First-principles data

Se substituting for Ge in plane 5 (site 3, 1 Ge and 3 Si neighbors) at the a-Ti0.50(Si,Ge)0.50/Si0.5Ge0.5 interface, sample 4 was studied in HSE06 + SOC, where its segregation energy from the bulk equals -0.45 eV and its shift of the electron barrier equals -0.602 eV.
Within HSE06 + SOC, P_Si at the a-Ti0.62(Si,Ge)0.38/Si0.5Ge0.5 contact (sample 2, plane 2, site 3, neighbors: 1 Ti, 2 Ge, 2 Si) is found to have a segregation energy from the bulk of -0.75 eV and a shift of the electron barrier of -0.199 eV.
P_Si at the a-Ti0.33Si0.67/Si contact (plane 3, site 1, 4 Si neighbours, sample 3) was studied in r2SCAN (VASP, relaxed), where its segregation energy from the bulk equals -0.44 eV, its shift of the electron barrier equals -0.750 eV and its volume added by the dopant equals -2.24 Å³.
B for Si in the film (site 1, with 2 Ti and 4 Si as neighbours) at a contact of amorphous Ti0.50Si0.50 on Si, wide sample 4 was studied in r2SCAN (VASP, relaxed, k points: 3), where its segregation energy from the bulk equals -1.08 eV, its shift of the electron barrier equals -0.006 eV and its volume added by the dopant equals -9.01 Å³.
a substitutional antimony impurity at the amorphous-Ti0.50Si0.50-on-Si contact (sample 11, atomic plane 2, Si site 4, first shell of 3 Ti and 2 Si) was studied in r2SCAN (our DFT code, unrelaxed, k points: 2, spin orbit: False), where its segregation energy from the bulk equals -1.88 eV and its shift of the electron barrier equals -0.101 eV.
Within r2SCAN (our DFT code, on VASP's structure), the amorphous Ti0.50(Si,Ge)0.50 contact to Si0.5Ge0.5 with Al replacing Ge in the film (wide sample 3, site 17, neighbouring atoms 5 Ti, 1 Ge and 3 Si) is found to have a segregation energy from the bulk of -0.48 eV and a shift of the electron barrier of 0.011 eV.
Within HSE06 + SOC, B_Si at the a-Ti0.50(Si,Ge)0.50/Si0.5Ge0.5 contact (sample 4, plane 2, site 2, neighbors: 1 Ti, 1 Ge, 3 Si) is found to have a segregation energy from the bulk of -0.93 eV and a shift of the electron barrier of 0.096 eV.
Within HSE06 + SOC, Al for Si in the film (site 7, with 7 Ti and 3 Si as neighbours) at a contact of amorphous Ti0.50Si0.50 on Si, sample 6 is found to have a segregation energy from the bulk of -1.23 eV and a shift of the electron barrier of 0.000 eV.
Within HSE06 + SOC, As for Ge in the film (site 3, with 1 Ti and 3 Si as neighbours) at a contact of amorphous Ti0.50(Si,Ge)0.50 on Si0.5Ge0.5, sample 7 is found to have a segregation energy from the bulk of -1.21 eV and a shift of the electron barrier of -0.126 eV.
Within HSE06 + SOC, the Ga dopant occupying Si site 2 in layer 2 of an amorphous Ti0.50(Si,Ge)0.50 contact to Si0.5Ge0.5 (2 Ge and 2 Si nearest neighbors, sample 3) is found to have a segregation energy from the bulk of -0.68 eV and a shift of the electron barrier of 0.169 eV.
Within HSE06 + SOC, sample 1 of the junction between amorphous Ti0.50Si0.50 and the underlying Si with one As atom in an interstice of the film (site 2, coordination shell of 2 Ti and 6 Si) is found to have a segregation energy from the bulk of -0.93 eV and a shift of the electron barrier of 0.220 eV.
a substitutional indium impurity at the amorphous-Co0.50Si0.50-on-Si contact (sample 1, atomic plane 2, Si site 4, first shell of 2 Co and 3 Si) was studied in HSE06 + SOC, where its segregation energy from the bulk equals -1.26 eV and its shift of the electron barrier equals -0.120 eV.
C in a void of the film (site 1, with no as neighbours) at a contact of amorphous Ti0.33Si0.67 on Si, sample 4 was studied in r2SCAN (VASP, relaxed, k points: 4), where its segregation energy from the bulk equals -0.18 eV, its shift of the electron barrier equals 0.001 eV and its volume added by the dopant equals 3.53 Å³.
P for Si in plane 4 (site 1, with 4 Si as neighbours) at a contact of amorphous Ni0.50(Si,Ge)0.50 on Si0.5Ge0.5, sample 3 was studied in r2SCAN (our DFT code, unrelaxed, k points: 4), where its segregation energy from the bulk equals -0.52 eV and its shift of the electron barrier equals -0.557 eV.